With DFT (PBE), we obtain for ordered AgBr0.75Cl0.25 (space group Pm-3m) a V/N of 24.2 Å³ per atom.

With r2SCAN meta-GGA, we obtain for Co(Pt) in fluorite-type Ga2Pt (space group Fm-3m) (1 in 8) a lattice constant a of 5.893 Å, an average distance from the dopant site to its 8 nearest neighbors of 2.419 Å and a relative change in volume per atom of -2.038 %.

With PET-MAD-S 1.6 (machine-learned potential), we obtain for the (001) surface of eta-AuSn4 (space group Ccce) (6.6 Å film) a γ_surf of 0.41 J/m².

Calculations on CuNa2F4 (space group P21/c) with mBJ yield a maximum atom-resolved spin moment of 0.863 Bohr magnetons.

Calculations on NbFePb2O6 (space group Pmm2) with DFT (PBEsol) (remark: not the ground state) yield a formation energy per atom of -1.77 eV per atom.

With PET-MAD-S 1.6 (machine-learned potential), we obtain for Ta4NbMoC6 (space group Cm) a Hill-averaged shear modulus GH of 137.5 GPa, a Hill-averaged Young's modulus of 350.1 GPa, a frequency of the highest optical mode at Γ in the computed cell of 662.4 cm-1, a Poisson's ratio (Voigt–Reuss–Hill average) of 0.273, a polycrystalline longitudinal sound velocity of 5.966 km/s and a polycrystalline transverse sound velocity of 3.336 km/s.

With MACE-MPA-0+D3(BJ) (machine-learned potential), we obtain for neutral V(O) (site 4 of 4) in ZnMg5O6 (space group Cmmm) (24-atom cell, from the pure elements) a formation enthalpy of 6.23 eV.

Calculations on Ni2Sc (space group Fd-3m) with DFT (PBEsol) yield a density of states within about 0.4 eV of the Fermi energy of 0.791 states/eV per atom.

Calculations on ZrO2(100) surface (space group Pca21) (10.6 Å film) with DFT-LDA yield an EA of 3.70 eV. In the lab, ZrO2 (phase not stated) shows an electron affinity of 2.5 eV.

Calculations on ZnPtY2 (space group P4/mmm) with r2SCAN meta-GGA yield a density of states within about 0.4 eV of the Fermi energy of 0.547 states/eV per atom.

Calculations on ordered MgSi0.5Ge0.5O3 (space group Cm) with RPBE yield an electron band mass of 0.41 m_e.

Calculations on the (111) surface of L12 TiNi3 (space group Pm-3m) (6.2 Å film) with DFT-LDA yield a density of states within about 0.2 eV of the Fermi energy of 0.936 states/eV per atom.

With DFT (PBE), we obtain for Pd2KO3 (space group R-3m) a calculated VBM–CBM gap of 0.30 eV.

Calculations on a (001)-cut slab of TiSi2 (about 11 Å thick, with Ta for the outermost Ti) with DFT (PBE) yield a calculated VBM–CBM gap of 0.00 eV.

With PBE+D3, we obtain for In(Ga) (site 3 of 4) in ordered GaSb0.25As0.75 (space group P3m1) (1 in 16) a calculated energy of the lowest unoccupied state relative to the highest occupied state of 0.000 eV.

Calculations on the (010) surface of MgZn3O4 (space group Amm2) (7.9 Å film) with DFT (PBE) yield an average nearest-neighbor distance ⟨dNN⟩ of 1.903 Å, a film thickness (nucleus to nucleus) of 6.964 Å and a separation of the closest pair of atoms of 1.854 Å.